DFT results

Within r2SCAN ΔSCF on r2SCAN+rVV10 geometries, a C atom (bonded to 3 H and O; one of 4 alike) of intact adsorbed Hf(OMe)4 on bare Mo(110) surface (adsorbate coverage of 0.89 per nm²) (remark: not checked against measurements) is found to have a core-level C 1s binding-energy shift (relative to C bonded to 3 H and O in gaseous Hf(OMe)4, after adding the adsorbate-free surface's work function) of -1.23 eV, an initial-state part of the C 1s shift (relative to C bonded to 3 H and O in gaseous Hf(OMe)4, after adding the adsorbate-free surface's work function) of 1.18 eV and a final-state (screening) part of the C 1s shift (relative to C bonded to 3 H and O in gaseous Hf(OMe)4, after adding the adsorbate-free surface's work function) of -2.41 eV.
Dicarbonyl(methylcyclopentadienyl)(nitrosyl)molybdenum adsorbed on a full inhibitor layer of bis(dimethylamino)dimethylsilane (bound by SiMe2(NMe2)2 → SiC4H12N* + C2H6N*; 1.1 per nm²) on bare TiN(100) slab (1.78 nm² periodic slab, gas held at 10 Pa) was studied in transition-state theory on rev-vdW-DF2//r2SCAN+rVV10 (remark: not checked against measurements; it binds more strongly between the inhibitors; with estimated vibrations), where its base-10 logarithm of the equilibrium fractional coverage of the intact adsorbate at 250 °C, without reactions equals -7.0.